We ran r²SCAN+D4 on In₂Ga₂SSe₃ (#156) and found that its cell volume per atom is 26.5 Å^3/atom.

When VCr₂MoN₄ (#25) is calculated with SevenNet-0 (machine-learned potential), the cell volume per atom is 9.1 Å^3/atom.

We ran r2SCAN on Nb₂AsP (#7) (-0.5% uniaxial strain parallel to [100]) and found that its cell volume per atom is 16.7 Å^3/atom.

When HfNb₃Si₄ (#6) is calculated with PBEsol, the cell volume per atom is 15.5 Å^3/atom.